Simulation summary

compound; symmetry; functional; remark; result
YScInGa; P4mm; r2SCAN; -; ΔH_f -0.58 eV atom⁻¹
Ni13Ga9; C2/m; r2SCAN; -; "Ni 3d contribution to N(E_F) in states per eV per Ni atom 0.53; Ga 4s contribution to N(E_F) in states per eV per Ga atom 0.038; Ga 4p contribution to N(E_F) in states per eV per Ga atom 0.26"
Na3PO3S; R3c; r2SCAN; -; ΔH_f -2.07 eV atom⁻¹
C8H14O4; P1; r2SCAN+rVV10; -; "average QTAIM atomic volume of C 7.3 Å^3; average QTAIM atomic volume of H 5.7 Å^3; average QTAIM atomic volume of O 16.2 Å^3"
Nd2Ta2O7Cl2; C2/m; r2SCAN; -; "Nd 5d electron count per atom (filled states) 1.2; barycentre of the filled part of the Nd 5d band referenced to the valence band edge E_v -2.35 eV; Ta 5d electron count per atom (filled states) 2.3; barycentre of the filled part of the Ta 5d band referenced to the valence band edge E_v -3.64 eV; O 2p electron count per atom (filled states) 4.9; barycentre of the filled part of the O 2p band referenced to the valence band edge E_v -2.15 eV"
Hf3TiIn; Cmcm; r2SCAN; -; "magnitude of e²qQ/h at the In site 128 MHz; max. NQR freq. (In) 20.8 MHz"
Pd4Pt; I4/m; r2SCAN; -; net magnetization 0.44 μB/atom
HfZr5C6; C2/m; r2SCAN; -; "shear modulus G 175 GPa; modulus of elasticity 419 GPa; Poisson's ratio ν 0.20; mass density 7.54 g cm⁻³; bulk modulus −V(∂P/∂V) 233 GPa; elastic anisotropy index Aᵁ 0.01"
Sc2Zn5Al; Amm2; r2SCAN; -; "Sc 3d contribution to N(E_F) in states per eV per Sc atom 0.98; Zn 3d contribution to N(E_F) in states per eV per Zn atom 0.012; Al 3p contribution to N(E_F) in states per eV per Al atom 0.34"
ScZrCo4; F-43m; r2SCAN; -; "average QTAIM atomic volume of Sc 10.4 Å^3; average QTAIM atomic volume of Zr 14.1 Å^3; average QTAIM atomic volume of Co 14.5 Å^3"
BaSr3Ni; Pm-3m; r2SCAN; -; "local magnetic moment on Ba 0.12 μ_B; local magnetic moment on Ni 0.34 μ_B"
BaGaSbS4; P2_1/m; r2SCAN+rVV10; -; "m_e*[010] 0.71 m_e; electron m* at 2° relative to [101] 1.0 m_e; electron m* at 9° relative to [10−1] 6.5 m_e"
WMnAs2; Pmn2_1; r2SCAN; -; "magnitude of m_s(Mn) with SOC 3.36 μ_B; total spin magnetic moment with spin-orbit coupling 3.11 μB per formula unit"
K6InTe4Cl; P6_3mc; HSE06; -; theoretical energy band gap 2.90 eV
La2Ru3Zn; R-3m; r2SCAN; metallic, and in good metals electrons carry most of the heat; "B/G 6.02; longitudinal elastic wave velocity (v_l) 3.98 km s⁻¹; transverse acoustic velocity 1.47 km s⁻¹; average acoustic velocity 1.67 km s⁻¹; Debye temperature T_D 186 K; minimum lattice thermal conductivity 0.54 W m⁻¹ K⁻¹"
ScHfCu2; Fm-3m; r2SCAN; -; "Sc 3d contribution to N(E_F) in states per eV per Sc atom 0.82; Hf 5d contribution to N(E_F) in states per eV per Hf atom 1.39; Cu 3d contribution to N(E_F) in states per eV per Cu atom 0.14"